Simulation summary

The (101) surface plane of CoLaSb2 (space group P4/nmm) (slab thickness = 8.0 Å) was studied in HSE06 (remark: doubtful: it includes the strain energy of another functional's geometry), where its γ_surf equals 0.8 J/m^2.